DFT results

At the r²SCAN+rVV10 level, acetylacetone (enol) adsorbed on a free monolayer of MoS2 (coverage 0.72 per nm², intact) shows a min. nonbonded d(H···S), H in adsorbate, S in surface of 2.94 angstrom and a largest change in O-H bond length on adsorption of -0.010 angstrom.